Al2ScLaO6 (Imm2), -0.8% biaxial strain in the (001) plane | r²SCAN | electron band mass 1.64 mₑ
IrBa4O6 (R-3c) | MACE-MPA-0 (machine-learned potential) | ΔH_f -2.25 eV atom⁻¹
ordered AuTe0.5S0.5 (Cmc21) | MACE-MPA-0 (machine-learned potential) | polycrystalline shear modulus in the Voigt-Reuss-Hill approximation 7.90 GPa | VRH Young's modulus 21.51 GPa | Poisson's ratio (Hill) 0.361 | longitudinal sound speed in the polycrystalline material 2.039 km s⁻¹ | transverse elastic wave velocity in the polycrystal 0.951 km s⁻¹ | θ_D from elastic constants 107.2 K
Zn2HgCd2Te5 (R3m), R3m order with 30% unlike pairs | SG4 (remark: doubtful: it includes the strain energy of another functional's geometry) | total energy with respect to the R3m configuration with 20% unlike-atom pairs -0.370 meV per atom